Task: estimate the r²SCAN result for Mg4Au6InHg (P2/m).
Answer: average distance between Au and its 14 nearest neighbours 3.068 Å